Simulation summary

Cs2LiGaH4F2 (space group C2/m), +1% uniaxial strain along [001] / PBEsol / distance from H to its farthest first-shell neighbor 1.724 Å / mean lateral strain ε$_{lat}$ -0.079 %
PHF2 (space group P212121), at 3 GPa / r²SCAN+D3(BJ) / distance from H to its farthest first-shell neighbor 1.398 Å / ΔV/V -13.39 %